Computed values

Calculations on Pm-3m CuAu3(111) on P63/mmc WS2(0001) with r2SCAN+rVV10 yield a minimum interfacial distance of 2.85 Å and an interface dipole of 0.66 eV.
Calculations on Fd-3m Ge(110) on Cm ScAl3N4(010) [wurtzite (11-20)] with r2SCAN+rVV10 with HSE06 band edges yield a valence band step from ScAl₃N₄ to Ge of 2.94 eV and a conduction band step from ScAl₃N₄ to Ge of -1.43 eV.
With r2SCAN+rVV10 with HSE06 band edges, we obtain for orthorhombic OsP₂ (101) covered by rock-salt MgO (100) a valence band step from OsP₂ to MgO of -2.21 eV and a conduction band step from OsP₂ to MgO of 3.10 eV.
With r2SCAN+rVV10, we obtain for L12 VIr₃ (110)/orthorhombic Ca₃SiO (001) a minimum interfacial distance of 2.33 Å and an interface dipole of 2.75 eV.
Calculations on the KNbO₃/SrₓPb₁₋ₓTiO₃ (x = 0.5) heterojunction, pseudomorphic on SrTiO₃(001) with a dielectric-dependent hybrid+SOC (remark: this method failed a lab check: barrier for electrons) yield a conduction band step from KNbO₃ to Sr₀.₅Pb₀.₅TiO₃ of 0.684 eV.
With r2SCAN+rVV10, we obtain for Fddd TiGe2(111) on Cmc21 K2Se3(110) (remark: this method failed a lab check: work of separation) a work of separation of 0.67 J/m^2.
With r2SCAN+rVV10 with HSE06 band edges, we obtain for olivine-type Ca₂GeO₄ (100) covered by orthorhombic AlInN₂ (110) [wurtzite (10-10)] a valence band step from Ca₂GeO₄ to AlInN₂ of 1.99 eV and a conduction band step from Ca₂GeO₄ to AlInN₂ of -0.94 eV.
Calculations on cubic CdS (100) covered by tetragonal ZnSnP₂ (100), lattice match 2 with r2SCAN+rVV10 (remark: not checked against measurements) yield a valence band step from CdS to ZnSnP₂ of 0.62 eV and a conduction band step from CdS to ZnSnP₂ of 0.40 eV.